Simulation summary

## adsorbate-free Pt(111), reaction TiCl3* → TiCl2* + Cl* (further dissociation; following TiCl4 → TiCl3* + Cl*; the grafted Ti is bonded to three Pt of the surface), 1.07 nm² slab cell
r2SCAN+rVV10 results
remark: its electronic state is in doubt; the saddle covers only part of the step; the saddle may be that of another motion
TS bond length of the Ti–Cl bond that is cleaved: 4.24 Å
νi(TS), lower bound: 39 cm⁻¹